{"compound": "Ho₂Si₄CN₆", "space_group": "P2₁/c, monoclinic", "system": "self-trapped hole", "method": "r2SCAN meta-GGA", "trapping energy [eV]": 0.14, "level above valence band [eV]": 0.64, "distortion energy [eV]": 0.50}
{"compound": "(110) TiAu₂ surface", "space_group": "I4/mmm, tetragonal", "system": "TiAu₂-terminated, with TiAu₂ beneath", "method": "r2SCAN meta-GGA", "surface energy [J/m²]": 1.33}
{"compound": "Sr₂SnO₄", "space_group": "Cmce, orthorhombic", "system": "lithium-on-strontium substitution (Li(Sr)), Δμ at the growth limit of lowest defect ΔHf", "method": "r²SCAN with HSE06 band edges", "formation energy with Fermi level at valence band top (charge +1) [eV]": 1.95, "formation energy with Fermi level at valence band top (charge 0) [eV]": 2.24, "formation energy with Fermi level at valence band top (charge -1) [eV]": 3.41}
{"compound": "(101) AgCuIn₂Se₄ surface", "space_group": "I4̄, tetragonal", "system": "Se-terminated, with In beneath, from the bulk band edges", "method": "HSE06 hybrid DFT", "electron affinity [eV]": 5.02}
{"compound": "(112) Nb₅Si₃ surface", "space_group": "I4/mcm, tetragonal", "system": "Nb-terminated, with 4 Si beneath", "method": "r2SCAN meta-GGA", "work function [eV]": 4.51}
{"compound": "(100) Zr₂Au₂In surface", "space_group": "P4/mbm, tetragonal", "system": "terminated by half a layer of In, with Au beneath", "method": "r2SCAN meta-GGA", "surface energy [J/m²]": 1.53}
{"compound": "(210) TaRhGe surface", "space_group": "Pnma, orthorhombic", "system": "Ge-terminated, with Ta beneath", "method": "r2SCAN meta-GGA", "outer atoms move out from slab middle (Ge) [Å]": 0.11}
{"compound": "Ti₇TaC₈", "space_group": "Fm3̄m, cubic", "system": "v(C) migration, path: the easiest", "method": "r²SCAN on a learned potential's paths", "migration barrier [eV]": 4.20}
{"compound": "TiO(SO4)", "space_group": "Pnma", "system": "(100) surface, ending in O over S, from the bulk band edges", "method": "r2SCAN meta-GGA", "ionization potential [eV]": 8.93}
{"compound": "(102̄) PrAl₃(BO₃)₄ surface", "space_group": "C2/c, monoclinic", "system": "terminated by O (out of 3 O), with half a layer of B₄O₆, 2 O (out of 3 O) and PrAl₃ beneath", "method": "r2SCAN meta-GGA", "remark": "4f levels left out", "theoretical gap at face [eV]": 3.94}
{"compound": "LaSbO₄", "space_group": "P2₁/c, monoclinic", "system": "hydrogen interstitial (Hᵢ), Δμ at the growth limit of lowest defect ΔHf", "method": "r²SCAN with HSE06 band edges", "remark": "further charges may be stable", "formation energy with Fermi level in mid gap [eV]": 0.08}
{"compound": "α-quartz SiO₂", "space_group": "P3₂21, trigonal", "system": "potassium-hafnium pair (Kᵢ–Hf(Si))", "method": "PBE0", "remark": "the host may rearrange around Hf_Si–K_i(-1); the host may rearrange around K_i(-1)", "binding energy (positive if they attract) (Hf_Si(0) + K_i(-1) → Hf_Si–K_i(-1)) [eV]": 0.73}